Relaxed structures from a DFT study of Ga on As's site next to S on As's site in GaAs (F-43m)

They can include metastable forms and reference structures, such as a clean host or a free molecule. Learned potentials proposed many of the starting structures, and made any amorphous part.

A periodic cell (As126Ga129S, charge +1), relaxed in r2SCAN:
256
Lattice="-11.3357 11.3357 11.3357 11.3357 -11.3357 11.3357 11.3357 11.3357 -11.3357" pbc="T T T"
Ga 11.336 8.502 -8.502
Ga 8.503 11.33 -8.503
As 12.749 7.093 -7.077
As 9.918 9.92 -7.083
As 7.085 12.771 -7.082
Ga 11.328 5.674 -5.666
Ga 16.998 5.662 -5.663
Ga 8.489 8.511 -5.673
As 7.078 4.258 -4.252
As 12.747 4.255 -4.251
S 4.31 12.808 -4.253
As 9.907 7.094 -4.248
As 15.584 7.085 -4.249
As 7.067 9.931 -4.233
As 12.751 9.916 -4.249
Ga 5.661 2.845 -2.834
Ga 11.332 2.836 -2.838
Ga 8.491 5.673 -2.834
Ga 14.166 5.668 -2.835
Ga 5.627 8.507 -2.836
Ga 11.332 8.499 -2.831
Ga 8.51 11.337 -2.834
Ga 5.705 14.205 -2.819
Ga 2.843 17.018 -2.826
As 1.416 1.422 -1.415
As 7.085 1.422 -1.414
As 4.24 4.27 -1.427
As 9.916 4.252 -1.416
As 15.584 4.251 -1.421
As 7.07 7.093 -1.424
As 12.751 7.079 -1.411
As 9.917 9.916 -1.414
As 4.247 9.966 -1.428
As 7.076 12.739 -1.422
As 1.455 12.792 -1.382
As 4.242 15.578 -1.418
As 1.416 18.422 -1.414
Ga 0 0.002 0
Ga 5.667 0.008 0
Ga 2.832 2.846 -0.006
Ga 8.503 2.837 0.004
Ga 14.17 2.832 -0.013
Ga 5.659 5.675 -0.005
Ga 11.329 5.663 0.005
Ga 16.997 5.667 0
Ga 2.818 8.522 -0.03
Ga 8.493 8.501 -0.002
Ga 14.165 8.497 0.008
Ga 5.664 11.334 0.018
Ga 2.835 14.192 0.047
Ga 0.003 17.005 0.006
As 1.416 -1.416 1.417
As -1.419 1.419 1.42
As 4.25 1.422 1.415
As 9.933 1.406 1.427
As 15.593 1.421 1.4
As 12.76 4.239 1.424
As 1.415 4.261 1.409
As 7.084 4.252 1.417
As -1.421 7.085 1.421
As 4.242 7.099 1.4
As 9.917 7.082 1.418
As 15.583 7.077 1.428
As 1.416 9.922 1.416
As 7.09 9.917 1.424
As 12.75 9.918 1.42
As -1.411 12.753 1.416
As 4.255 12.756 1.433
As 9.911 12.751 1.411
As 1.414 15.606 1.441
As 7.082 15.584 1.418
As -1.416 18.422 1.416
As 4.248 18.414 1.411
Ga 2.833 0.001 2.832
Ga 8.491 0.004 2.825
Ga 14.203 -0.023 2.802
Ga 0.002 2.838 2.829
Ga 5.666 2.836 2.832
Ga 11.342 2.828 2.845
Ga 17.008 2.833 2.817
Ga -2.834 5.668 2.836
Ga 2.833 5.676 2.823
Ga 8.501 5.666 2.833
Ga 14.164 5.663 2.844
Ga -0.001 8.503 2.832
Ga 5.663 8.501 2.829
Ga 11.333 8.503 2.834
Ga -2.833 11.336 2.834
Ga 2.832 11.333 2.838
Ga 8.504 11.338 2.839
Ga -0.002 14.17 2.84
Ga 5.67 14.171 2.846
Ga -2.83 17.002 2.833
Ga 2.834 17.015 2.85
As 9.91 -1.473 4.243
As 4.248 -1.419 4.248
As 15.621 -1.422 4.214
As 1.418 1.419 4.248
As -1.412 4.254 4.249
As 4.251 4.253 4.247
As 1.418 7.086 4.249
As -4.249 18.419 4.248
As 7.086 1.406 4.258
As 12.807 1.371 4.284
As 9.929 4.239 4.262
As 15.606 4.243 4.258
As -4.251 7.088 4.251
As 7.087 7.081 4.25
As 12.753 7.085 4.255
As -1.417 9.918 4.251
As 4.252 9.916 4.252
As 9.922 9.918 4.254
As -4.25 12.753 4.251
As 1.415 12.751 4.254
As 7.088 12.751 4.256
As -1.418 15.588 4.255
As 4.247 15.587 4.256
Ga 14.116 -2.786 5.576
Ga 17.025 -0.013 5.64
Ga 11.218 0.054 5.581
Ga 11.331 -5.656 5.666
Ga 16.99 -5.656 5.666
Ga 8.481 -2.87 5.692
Ga 2.833 -2.833 5.672
Ga 0.003 -0.001 5.666
Ga 5.661 -0.01 5.674
Ga -2.815 2.836 5.667
Ga 2.833 2.834 5.666
Ga 8.499 2.828 5.665
Ga 14.187 2.853 5.68
Ga -5.664 5.684 5.671
Ga 0.004 5.67 5.668
Ga 5.671 5.663 5.663
Ga 11.351 5.66 5.67
Ga -2.834 8.505 5.669
Ga 2.837 8.498 5.666
Ga 8.508 8.498 5.666
Ga -5.67 11.341 5.67
Ga -0.002 11.335 5.667
Ga 5.669 11.332 5.668
Ga -2.839 14.173 5.667
Ga 2.829 14.169 5.67
As 12.749 -7.076 7.082
As 9.9 -4.27 7.105
As 15.554 -4.219 7.053
Ga 12.843 -1.481 7.116
As 7.078 -1.423 7.091
As -1.411 1.415 7.085
As 4.248 1.415 7.085
As 9.927 1.398 7.135
As 7.09 4.242 7.092
As 12.769 4.238 7.109
As -4.243 4.256 7.069
As 1.419 4.251 7.083
As -7.085 7.092 7.086
As -1.419 7.083 7.082
As 4.256 7.08 7.085
As 9.929 7.076 7.084
As -4.252 9.923 7.085
As 1.415 9.913 7.083
As 7.091 9.915 7.083
As 4.245 12.746 7.082
As -7.086 12.758 7.086
As -1.42 12.755 7.084
As 7.072 15.575 7.085
Ga 11.277 -2.74 8.45
Ga 11.337 -8.494 8.501
Ga 8.483 -5.683 8.503
Ga 14.152 -5.634 8.488
Ga 5.662 -2.841 8.511
Ga 2.833 -0.007 8.502
Ga 8.478 -0.024 8.539
Ga 14.113 0.033 8.454
Ga 0.005 2.833 8.501
Ga 5.661 2.831 8.506
Ga 11.353 2.834 8.541
Ga -2.829 5.671 8.507
Ga 2.835 5.666 8.501
Ga 8.507 5.668 8.502
Ga -5.666 8.51 8.503
Ga 0 8.499 8.501
Ga 5.673 8.5 8.498
Ga 11.342 8.504 8.497
Ga -8.501 11.343 8.505
Ga -2.835 11.34 8.5
Ga 2.832 11.33 8.497
Ga 8.506 11.337 8.497
Ga 5.66 14.161 8.498
As 9.918 -7.082 9.919
As 7.08 -4.255 9.926
As 12.723 -4.212 9.887
As 4.247 -1.422 9.925
As 1.416 1.408 9.912
As 7.073 1.421 9.928
As -1.417 4.247 9.914
As 4.25 4.252 9.919
As 9.916 4.253 9.926
As -4.253 7.086 9.915
As 1.417 7.083 9.916
As 7.09 7.084 9.915
As -7.084 9.921 9.922
As -1.419 9.92 9.915
As 4.253 9.917 9.913
As 9.928 9.921 9.909
As 1.415 12.752 9.913
As 7.088 12.754 9.912
As 9.88 -1.427 9.965
Ga 8.504 -8.502 11.332
Ga 11.333 -5.649 11.322
Ga -0.002 -0.001 11.336
Ga 5.66 -0.003 11.345
Ga 11.34 0 11.327
Ga -2.839 2.839 11.331
Ga 2.834 2.821 11.324
Ga 8.5 2.831 11.343
Ga -5.66 5.665 11.332
Ga 0.002 5.662 11.33
Ga 5.673 5.669 11.333
Ga -8.501 8.504 11.337
Ga -2.831 8.5 11.33
Ga 2.843 8.495 11.328
Ga 8.52 8.5 11.319
Ga 0.006 11.329 11.328
Ga 5.677 11.333 11.322
Ga 8.471 -2.836 11.368
As 7.087 -7.082 12.749
As 1.414 4.23 12.73
As -1.423 7.076 12.741
As 1.42 9.911 12.745
As 7.108 9.922 12.727
As 7.064 -1.415 12.775
As 4.247 1.418 12.755
As 7.085 4.252 12.755
As 4.259 7.086 12.752
As -4.253 9.91 12.751
Ga 2.837 5.637 14.137
Ga 0.02 8.466 14.149
Ga 5.71 8.505 14.14
Ga 5.653 -2.832 14.184
Ga 2.829 0.004 14.172
Ga -0.006 2.836 14.165
Ga 5.669 2.832 14.171
Ga -2.834 5.664 14.17
Ga -5.673 8.495 14.168
As 1.432 7.041 15.543
As 4.242 -1.412 15.595
As 1.413 1.422 15.585
As 4.251 4.25 15.583
As -1.417 4.252 15.587
As -4.262 7.076 15.582
Ga 2.83 -2.826 17.007
Ga 0.001 0.006 17.005
Ga -2.833 2.836 17.005
Ga 2.83 2.841 17.003
As 1.419 -1.412 18.423
As -1.414 1.421 18.421

A periodic cell (As126Ga129S, charge +1), relaxed in HSE06:
256
Lattice="-11.3671 11.3671 11.3671 11.3671 -11.3671 11.3671 11.3671 11.3671 -11.3671" pbc="T T T"
Ga 11.368 8.526 -8.525
Ga 8.528 11.36 -8.526
As 12.784 7.113 -7.096
As 9.946 9.948 -7.101
As 7.106 12.806 -7.101
Ga 11.359 5.69 -5.681
Ga 17.046 5.677 -5.677
Ga 8.514 8.533 -5.689
As 7.104 4.263 -4.262
As 12.782 4.266 -4.263
As 9.934 7.113 -4.26
As 15.626 7.103 -4.26
As 12.786 9.943 -4.26
S 4.325 12.85 -4.265
As 7.088 9.957 -4.244
Ga 11.363 2.844 -2.845
Ga 5.679 2.851 -2.839
Ga 8.515 5.687 -2.841
Ga 14.204 5.682 -2.842
Ga 5.646 8.527 -2.843
Ga 11.364 8.523 -2.839
Ga 8.535 11.368 -2.842
Ga 5.724 14.248 -2.823
Ga 2.854 17.072 -2.83
As 1.421 1.426 -1.418
As 7.106 1.426 -1.417
As 4.253 4.278 -1.429
As 9.943 4.264 -1.42
As 15.627 4.262 -1.424
As 7.091 7.113 -1.428
As 12.786 7.1 -1.416
As 9.944 9.943 -1.418
As 4.26 9.995 -1.435
As 1.456 12.836 -1.382
As 7.096 12.774 -1.425
As 4.255 15.625 -1.421
As 1.421 18.476 -1.417
Ga 0.001 0.002 0
Ga 5.682 0.008 -0.001
Ga 8.527 2.846 0.005
Ga 14.21 2.839 -0.013
Ga 2.842 2.852 -0.004
Ga 5.676 5.689 -0.005
Ga 11.36 5.682 0.002
Ga 17.044 5.681 0.001
Ga 2.826 8.542 -0.031
Ga 8.516 8.523 -0.003
Ga 14.204 8.52 0.009
Ga 0.004 11.366 -0.006
Ga 5.681 11.364 0.019
Ga 11.365 11.366 0
Ga 0.003 17.054 0.008
Ga 2.847 14.236 0.051
As 1.42 -1.419 1.422
As -1.423 1.423 1.426
As 4.262 1.425 1.42
As 9.959 1.413 1.431
As 15.636 1.424 1.406
As 1.42 4.268 1.417
As 7.103 4.265 1.42
As 12.797 4.257 1.423
As -1.423 7.102 1.425
As 4.254 7.119 1.402
As 9.944 7.103 1.422
As 15.627 7.097 1.432
As 1.421 9.949 1.419
As 7.11 9.945 1.428
As 12.785 9.946 1.424
As -1.414 12.788 1.42
As 4.268 12.791 1.436
As 9.939 12.786 1.415
As 7.103 15.628 1.424
As 1.419 15.651 1.446
As -1.419 18.473 1.421
As 4.261 18.466 1.416
Ga 2.842 0.002 2.84
Ga 8.509 0.002 2.828
Ga 14.249 -0.038 2.802
Ga 0.004 2.844 2.839
Ga 5.682 2.845 2.839
Ga 11.374 2.848 2.843
Ga 17.057 2.839 2.826
Ga -2.84 5.683 2.844
Ga 2.842 5.691 2.83
Ga 8.523 5.683 2.839
Ga -0.001 8.526 2.839
Ga 5.678 8.523 2.836
Ga 11.363 8.527 2.841
Ga -2.84 11.367 2.843
Ga 2.839 11.364 2.846
Ga 8.528 11.368 2.847
Ga -0.001 14.209 2.849
Ga -2.837 17.048 2.842
Ga 14.204 5.68 2.853
Ga 5.687 14.21 2.855
Ga 2.842 17.063 2.859
As 9.929 -1.491 4.248
As 15.668 -1.429 4.225
As 4.259 -1.423 4.26
As 1.422 1.422 4.262
As 7.104 1.414 4.269
As 12.86 1.39 4.284
As -1.415 4.265 4.261
As 4.262 4.266 4.258
As 9.954 4.254 4.272
As 15.65 4.254 4.271
As -4.261 7.108 4.262
As 1.423 7.106 4.259
As 7.106 7.102 4.261
As 12.789 7.106 4.266
As -1.42 9.945 4.262
As 4.264 9.943 4.263
As 9.95 9.946 4.266
As -4.26 12.788 4.263
As 1.42 12.786 4.265
As 7.107 12.786 4.268
As -1.421 15.63 4.267
As 4.259 15.63 4.268
As -4.259 18.468 4.261
Ga 11.123 0.198 5.476
Ga 14.18 -2.823 5.585
Ga 11.364 -5.678 5.683
Ga 17.046 -5.682 5.685
Ga 8.497 -2.883 5.723
Ga 2.841 -2.84 5.689
Ga 0.005 -0.002 5.683
Ga 5.674 -0.006 5.687
Ga 17.077 -0.015 5.655
Ga -2.821 2.844 5.684
Ga 2.842 2.843 5.681
Ga 8.509 2.851 5.683
Ga 14.233 2.871 5.71
Ga -5.678 5.701 5.688
Ga 0.005 5.686 5.683
Ga 5.682 5.683 5.678
Ga 11.379 5.681 5.682
Ga -2.841 8.529 5.685
Ga 2.843 8.522 5.681
Ga 8.53 8.522 5.681
Ga -5.685 11.373 5.686
Ga -0.001 11.365 5.684
Ga 5.684 11.363 5.683
Ga -2.843 14.209 5.685
Ga 2.837 14.208 5.686
As 12.786 -7.098 7.103
As 9.924 -4.29 7.124
As 15.609 -4.245 7.072
As 7.089 -1.428 7.111
As -1.414 1.419 7.105
As 4.259 1.419 7.104
As -4.254 4.269 7.089
As 1.423 4.263 7.103
As 7.101 4.263 7.114
As 12.805 4.26 7.129
As -7.102 7.114 7.106
As -1.422 7.103 7.102
As 4.265 7.102 7.104
As 9.956 7.098 7.104
As 1.419 9.941 7.102
As 7.11 9.943 7.102
As -4.262 9.951 7.104
As -7.105 12.794 7.106
As -1.421 12.788 7.104
As 4.257 12.781 7.102
As 7.092 15.616 7.105
Ga 12.954 -1.56 7.205
As 9.933 1.424 7.173
Ga 11.368 -8.519 8.525
Ga 8.506 -5.704 8.529
Ga 14.196 -5.656 8.515
Ga 5.674 -2.853 8.539
Ga 11.298 -2.772 8.49
Ga 2.841 -0.008 8.526
Ga 14.171 0.064 8.491
Ga 0.006 2.841 8.524
Ga 5.675 2.838 8.53
Ga -2.835 5.688 8.532
Ga 2.844 5.682 8.523
Ga 8.53 5.687 8.526
Ga -5.68 8.535 8.527
Ga 0.001 8.523 8.524
Ga 5.689 8.524 8.52
Ga 11.374 8.529 8.521
Ga -8.524 11.375 8.528
Ga -2.843 11.372 8.525
Ga 2.839 11.361 8.521
Ga 8.529 11.368 8.52
Ga 5.675 14.199 8.522
Ga 8.491 -0.038 8.569
Ga 11.394 2.857 8.57
As 9.946 -7.104 9.949
As 12.757 -4.233 9.919
As 1.42 1.412 9.94
As -1.42 4.259 9.942
As 4.262 4.264 9.947
As -4.263 7.107 9.944
As 1.421 7.101 9.943
As 7.109 7.105 9.943
As -7.104 9.95 9.949
As -1.422 9.947 9.943
As 4.266 9.944 9.94
As 9.956 9.949 9.937
As 1.419 12.787 9.94
As 7.107 12.789 9.941
As 7.1 -4.268 9.954
As 4.258 -1.426 9.954
As 9.907 -1.431 9.993
As 7.092 1.426 9.956
As 9.942 4.268 9.954
Ga 8.528 -8.527 11.365
Ga 11.369 -5.672 11.359
Ga 8.496 -2.846 11.401
Ga 5.675 -0.004 11.377
Ga -2.846 2.847 11.363
Ga 2.842 2.828 11.355
Ga 8.525 2.838 11.376
Ga -5.673 5.683 11.366
Ga 0.004 5.678 11.363
Ga 5.69 5.683 11.364
Ga -8.524 8.53 11.37
Ga -2.837 8.524 11.362
Ga 2.855 8.514 11.357
Ga 8.544 8.524 11.351
Ga 0.004 11.364 11.357
Ga 5.693 11.363 11.354
As 7.107 -7.103 12.786
As 7.085 -1.42 12.81
As 4.259 1.421 12.791
As 1.419 4.241 12.766
As 7.105 4.263 12.79
As -1.426 7.098 12.78
As 4.272 7.103 12.787
As -4.267 9.937 12.783
As 1.425 9.939 12.772
As 7.128 9.949 12.763
Ga 5.669 -2.839 14.223
Ga 2.837 0.003 14.211
Ga -0.005 2.841 14.204
Ga 5.686 2.839 14.211
Ga 2.849 5.648 14.176
Ga -2.839 5.679 14.212
Ga -5.689 8.519 14.209
Ga 0.037 8.485 14.182
Ga 5.729 8.525 14.179
As 4.255 -1.415 15.638
As 1.417 1.425 15.629
As -1.421 4.261 15.631
As 4.266 4.259 15.627
As -4.272 7.096 15.626
As 1.436 7.054 15.584
Ga 2.839 -2.833 17.055
Ga 0.001 0.005 17.052
Ga -2.842 2.841 17.053
Ga 2.839 2.847 17.051
As 1.423 -1.415 18.474
As -1.418 1.424 18.472

A periodic cell (As126Ga129S, charge +1, net moment 2 μB), relaxed in HSE06:
256
Lattice="-11.3671 11.3671 11.3671 11.3671 -11.3671 11.3671 11.3671 11.3671 -11.3671" pbc="T T T"
Ga 11.357 11.367 -11.358
As 12.784 9.947 -9.943
Ga 11.362 8.528 -8.522
Ga 8.5 11.366 -8.5
As 12.784 7.107 -7.103
As 9.941 9.95 -7.1
As 7.109 12.815 -7.055
Ga 11.357 5.693 -5.683
Ga 8.5 8.55 -5.684
As 7.106 4.26 -4.261
As 12.782 4.269 -4.264
As 4.279 7.096 -4.257
As 9.929 7.118 -4.267
As 12.787 9.945 -4.263
As 7.101 15.627 -4.271
As 7.109 9.995 -4.235
S 4.259 12.858 -4.192
Ga 5.705 8.535 -2.852
Ga 5.686 2.84 -2.841
Ga 11.366 2.846 -2.845
Ga 17.053 2.843 -2.843
Ga 2.84 5.673 -2.835
Ga 8.525 5.686 -2.844
Ga 14.206 5.686 -2.844
Ga 11.364 8.525 -2.844
Ga 2.836 11.367 -2.819
Ga 8.557 11.37 -2.826
Ga 5.703 14.254 -2.797
Ga 2.842 17.071 -2.837
As 1.415 1.419 -1.414
As 7.108 1.422 -1.416
As 18.473 1.422 -1.423
As 4.266 4.258 -1.417
As 9.947 4.264 -1.42
As 15.633 4.267 -1.425
As 1.426 7.107 -1.422
As 7.105 7.106 -1.421
As 12.787 7.104 -1.421
As 9.96 9.945 -1.406
As 4.284 9.96 -1.431
As 1.427 12.807 -1.424
As 7.101 12.78 -1.423
As 4.246 15.641 -1.409
As 1.417 18.477 -1.416
Ga 5.684 0.003 0.002
Ga 2.838 2.839 0.003
Ga 8.529 2.845 0.004
Ga 14.207 2.848 -0.01
Ga 19.892 2.839 0.002
Ga -0.001 5.683 0.002
Ga 5.684 5.686 0
Ga 11.366 5.686 -0.001
Ga 2.84 8.536 -0.006
Ga 8.527 8.525 0
Ga 14.208 8.521 0.004
Ga 0.006 11.362 -0.001
Ga 5.687 11.374 0.017
Ga 2.842 14.214 0.02
Ga -0.003 17.053 0.003
As 7.104 -1.419 1.422
As 18.456 -1.426 1.433
As 4.262 1.421 1.422
As 9.956 1.42 1.429
As 15.646 1.426 1.413
As 21.296 1.417 1.435
As 1.42 4.263 1.421
As 7.105 4.264 1.422
As 12.793 4.261 1.423
As -1.419 7.106 1.421
As 4.263 7.112 1.413
As 9.948 7.104 1.423
As 15.63 7.097 1.429
As 1.424 9.949 1.422
As 7.106 9.944 1.423
As -1.415 12.788 1.416
As 4.262 12.79 1.43
As 9.938 12.785 1.415
As 1.417 15.635 1.427
As 7.101 15.631 1.425
As -1.425 18.474 1.424
Ga 5.684 -2.841 2.843
Ga 2.84 0 2.842
Ga 8.523 0.002 2.842
Ga 14.164 0.008 2.757
Ga -0.003 2.839 2.842
Ga 5.682 2.843 2.841
Ga 11.375 2.85 2.847
Ga -2.84 5.684 2.842
Ga 2.841 5.688 2.837
Ga 8.525 5.685 2.84
Ga 0 8.526 2.843
Ga 5.683 8.525 2.843
Ga 11.367 8.526 2.842
Ga -2.839 11.366 2.84
Ga 2.84 11.368 2.849
Ga 8.525 11.367 2.844
Ga -0.002 14.21 2.845
Ga 2.841 17.054 2.847
Ga 17.072 2.832 2.851
Ga 14.207 5.677 2.852
Ga 5.684 14.212 2.851
As 7.104 -4.262 4.264
As 18.456 -4.251 4.258
As 4.261 -1.423 4.261
As 9.944 -1.423 4.261
Ga 15.637 -1.382 4.301
As 1.42 1.421 4.261
As 7.103 1.421 4.262
As 12.811 1.401 4.28
As -1.407 4.277 4.261
As 4.262 4.266 4.259
As 9.947 4.262 4.267
As 15.651 4.253 4.277
As -4.261 7.107 4.261
As 1.426 7.111 4.261
As 7.106 7.104 4.263
As 12.791 7.105 4.266
As -1.42 9.947 4.262
As 4.264 9.947 4.265
As 9.947 9.946 4.263
As -4.26 12.787 4.261
As 1.419 12.79 4.266
As 7.102 12.785 4.264
As -1.425 15.632 4.264
As 4.261 15.633 4.267
Ga 5.684 -5.682 5.686
Ga 14.164 -2.927 5.692
Ga 2.84 -2.842 5.684
Ga 8.523 -2.842 5.686
Ga 0.002 0.001 5.684
Ga 5.682 -0.004 5.68
Ga 11.354 -0.001 5.683
Ga 17.001 0.024 5.707
Ga 2.842 2.841 5.679
Ga 8.52 2.842 5.682
Ga -2.81 2.857 5.687
Ga 14.203 2.865 5.684
Ga -5.681 5.7 5.69
Ga 0.009 5.691 5.684
Ga 5.682 5.683 5.681
Ga 11.373 5.682 5.679
Ga -2.842 8.528 5.683
Ga 2.844 8.527 5.685
Ga 8.528 8.523 5.682
Ga -5.684 11.37 5.682
Ga -0.001 11.367 5.685
Ga 5.684 11.366 5.686
Ga -2.841 14.208 5.683
Ga 2.839 14.213 5.686
Ga 8.52 14.203 5.688
Ga -5.676 17.043 5.676
As 7.108 -7.1 7.106
As 4.263 -4.261 7.105
As 9.956 -4.254 7.104
As 7.103 -1.422 7.105
As 12.811 -1.403 7.084
As -1.409 1.427 7.111
As 4.26 1.414 7.098
As 9.942 1.421 7.105
As 1.424 4.263 7.1
As 7.103 4.262 7.103
As 12.795 4.259 7.124
As -7.105 7.114 7.107
As -1.429 7.099 7.101
As 4.264 7.104 7.103
As 9.952 7.1 7.105
As -4.265 9.948 7.102
As 1.419 9.944 7.104
As 7.108 9.944 7.104
As -7.105 12.788 7.107
As -1.42 12.788 7.105
As 4.262 12.79 7.104
Ga 11.366 -8.528 8.529
Ga 8.529 -5.68 8.529
Ga 5.682 -2.842 8.527
Ga 11.375 -2.837 8.534
Ga 2.842 -0.005 8.525
Ga 8.52 -0.002 8.526
Ga 0.011 2.844 8.528
Ga 5.683 2.831 8.515
Ga 11.352 2.843 8.527
Ga -2.846 5.683 8.535
Ga 2.844 5.68 8.519
Ga 8.524 5.684 8.522
Ga -5.684 8.534 8.529
Ga -0.006 8.521 8.52
Ga 5.685 8.524 8.522
Ga 11.365 8.528 8.526
Ga -8.528 11.369 8.529
Ga -2.847 11.371 8.52
Ga 2.842 11.365 8.522
Ga 8.526 11.367 8.525
As 9.947 -7.104 9.948
As 7.105 -4.262 9.947
As 4.262 -1.425 9.95
As 9.947 -1.416 9.945
As 1.424 1.417 9.947
As 7.103 1.42 9.946
As 4.26 4.248 9.931
As -1.421 4.261 9.945
As 9.943 4.266 9.949
As -4.266 7.108 9.947
As 1.414 7.096 9.934
As 7.104 7.104 9.945
As -7.106 9.95 9.949
As -1.432 9.942 9.935
As 4.262 9.944 9.942
As 9.943 9.948 9.949
As 1.422 12.788 9.943
Ga 5.687 5.659 11.343
Ga 2.84 8.511 11.346
Ga -0.018 11.373 11.344
Ga 5.684 -5.684 11.369
Ga 8.525 -2.844 11.369
Ga 0.009 0 11.375
Ga 5.682 -0.002 11.367
Ga 2.844 2.835 11.364
Ga 8.524 2.838 11.368
Ga -2.846 2.851 11.367
Ga -5.677 5.692 11.376
Ga 0 5.682 11.366
Ga -8.526 8.531 11.371
Ga -2.844 8.528 11.368
Ga 8.521 8.525 11.37
Ga 5.691 11.359 11.359
As 7.105 -7.104 12.789
As 1.426 -1.423 12.794
As 7.106 -1.421 12.787
As 4.264 1.419 12.788
As 1.414 4.25 12.78
As 7.104 4.261 12.787
As -7.107 7.106 12.79
As -1.427 7.1 12.784
As 4.25 7.067 12.75
As 1.395 9.926 12.754
Ga 5.683 -2.841 14.209
Ga 2.844 0.001 14.211
Ga -0.006 2.836 14.205
Ga 5.685 2.838 14.208
Ga -2.844 5.684 14.211
Ga 2.84 5.663 14.194
Ga 8.521 5.686 14.208
Ga -0.012 8.52 14.204
Ga 5.625 8.492 14.176
As 4.264 -1.419 15.63
As 1.419 1.42 15.628
As -1.432 4.251 15.626
As 4.262 4.258 15.628
As 1.395 7.07 15.61
Ga 2.842 2.838 17.049
Ga 2.84 -2.835 17.052
Ga -0.001 0.001 17.05
Ga -0.018 5.661 17.056
As 1.419 -1.418 18.474
As -1.42 1.421 18.472
As 1.422 4.259 18.472
